Computed values

hexagonal MoTe2 (space group P-6m2, #187) was studied in r2SCAN + spin-orbit coupling (remark: The undoped crystal's own electrons and holes change the coefficient by 10 μV/K or more up to 10¹⁹ per cm³ at 900 K, and the second set's often at heavier doping and lower temperature too. Those values hang on the gap, and on giving electrons and holes the same relaxation time. r2SCAN usually makes a gap too narrow. HSE06 gives these bands a gap of 1.17 eV), where its Seebeck coefficient along c at zero doping and T = 600 K equals -849 uV/K and its Seebeck coefficient along c at zero doping and T = 900 K equals -645 uV/K.

orthorhombic In2GeS4 (space group Pnma, #62) was studied in HSE06 + spin-orbit coupling, where its thermoelectric power of the undoped crystal at 600 K equals -639 uV/K.

Within r2SCAN + spin-orbit coupling, BaAgTeF (space group P4/nmm) is found to have a thermoelectric power of the undoped crystal at 900 K of -368 uV/K.

Within r2SCAN + spin-orbit coupling, tetragonal HfCuSiAs (space group P4/nmm, #129) (remark: The undoped crystal's own electrons and holes change the coefficient by 10 μV/K or more up to 10²¹ per cm³ at 300 K, up to 10²¹ at 600 K and up to 10²¹ at 900 K, and the second set's often at heavier doping and lower temperature too. Those values, of which some even have their sign reversed, hang on the overlap, and on giving electrons and holes the same relaxation time. r2SCAN can close a real gap) is found to have a Seebeck coefficient along c at zero doping and T = 600 K of -4 uV/K and a Seebeck coefficient along c at zero doping and T = 900 K of -6 uV/K.

Within r2SCAN + spin-orbit coupling, trigonal WMo2S6 (space group P3m1, #156) (remark: The undoped crystal's own electrons and holes change the coefficient by 10 μV/K or more up to 10¹⁸ per cm³ at 900 K, and the second set's often at heavier doping and lower temperature too. Those values hang on the gap, and on giving electrons and holes the same relaxation time. r2SCAN usually makes a gap too narrow. HSE06 gives these bands a gap of 1.45 eV) is found to have a Seebeck coefficient along c at zero doping and T = 600 K of 269 uV/K and a Seebeck coefficient along c at zero doping and T = 900 K of 161 uV/K.

Within HSE06 + spin-orbit coupling, rhombohedral InS (space group R3m, #160) is found to have a Seebeck coefficient along c at zero doping and T = 900 K of 28 uV/K.

Within r2SCAN + spin-orbit coupling, AlSb (space group F-43m) is found to have a thermoelectric power of the undoped crystal at 600 K of -110 uV/K.

monoclinic BaSnS2 (space group P2_1/c, #14) was studied in r2SCAN + spin-orbit coupling, where its S (undoped, highest-σ direction, 900 K) equals -435 uV/K, its Seebeck coefficient α without doping (second most conductive axis, T = 900 K) equals -399 uV/K and its Seebeck coeff. (intrinsic, 3rd most conductive direction, 900 K) equals 400 uV/K.

Within r2SCAN + spin-orbit coupling, monoclinic BaSn2O3 (space group C2/c, #15) is found to have a S (undoped, highest-σ direction, 600 K) of 860 uV/K, a Seebeck coefficient α without doping (second most conductive axis, T = 600 K) of -899 uV/K and a Seebeck coeff. (intrinsic, 3rd most conductive direction, 600 K) of -437 uV/K.

Ba2ZnSbP (space group P21/m) was studied in r2SCAN + spin-orbit coupling (remark: The undoped crystal's own electrons and holes change the coefficient by 10 μV/K or more up to 10¹⁸ per cm³ at 600 K and up to 10¹⁹ at 900 K, and the second set's often at heavier doping and lower temperature too. Those values hang on the gap, and on giving electrons and holes the same relaxation time. r2SCAN usually makes a gap too narrow. HSE06 gives these bands a gap of 0.92 eV), where its S (undoped, highest-σ direction, 300 K) equals 712 uV/K and its Seebeck coefficient α without doping (second most conductive axis, T = 300 K) equals -73 uV/K.

Within r2SCAN + spin-orbit coupling, Ba3AsN (space group C2/m) is found to have a Seebeck coeff. (intrinsic, 3rd most conductive direction, 600 K) of -5 uV/K.

Within HSE06 + spin-orbit coupling, monoclinic Sr2AuP (space group P2_1/m, #11) is found to have a thermoelectric power of the undoped crystal at 600 K of -466 uV/K and a thermoelectric power of the undoped crystal at 900 K of -326 uV/K.

2H-LiNbS2 was studied in r2SCAN + spin-orbit coupling (remark: The undoped crystal's own electrons and holes change the coefficient by 10 μV/K or more up to 10¹⁸ per cm³ at 900 K, and the second set's often at heavier doping and lower temperature too. Those values hang on the gap, and on giving electrons and holes the same relaxation time. r2SCAN usually makes a gap too narrow. HSE06 gives these bands a gap of 1.14 eV), where its thermoelectric power of the undoped crystal at 600 K equals -19 uV/K and its thermoelectric power of the undoped crystal at 900 K equals -6 uV/K.

monoclinic SiTe (space group Cm, #8) was studied in r2SCAN + spin-orbit coupling (remark: The undoped crystal's own electrons and holes change the coefficient by 10 μV/K or more up to 10¹⁸ per cm³ at 600 K and up to 10¹⁹ at 900 K, and the second set's often at heavier doping and lower temperature too. Those values, of which some even have their sign reversed, hang on the gap, and on giving electrons and holes the same relaxation time. r2SCAN usually makes a gap too narrow. HSE06 gives these bands a gap of 0.92 eV), where its thermoelectric power of the undoped crystal at 300 K equals -94 uV/K.

LiSrBi (space group Pnma) was studied in HSE06 + spin-orbit coupling, where its Seebeck coefficient along c at zero doping and T = 300 K equals 520 uV/K, its Seebeck coefficient along c at zero doping and T = 600 K equals 168 uV/K and its Seebeck coefficient along c at zero doping and T = 900 K equals 80 uV/K.

Within r2SCAN + spin-orbit coupling, trigonal Bi2Ge2S5 (space group P-3m1, #164) (remark: The undoped crystal's own electrons and holes change the coefficient by 10 μV/K or more up to 10¹⁹ per cm³ at 600 K and up to 10²⁰ at 900 K, and the second set's often at heavier doping and lower temperature too. Those values hang on the gap, and on giving electrons and holes the same relaxation time. r2SCAN usually makes a gap too narrow. HSE06 gives these bands a gap of 0.62 eV) is found to have a Seebeck tensor component Saa at 300 K without doping of -138 uV/K, a Seebeck tensor component Saa at 600 K without doping of -26 uV/K and a Seebeck tensor component Saa at 900 K without doping of -16 uV/K.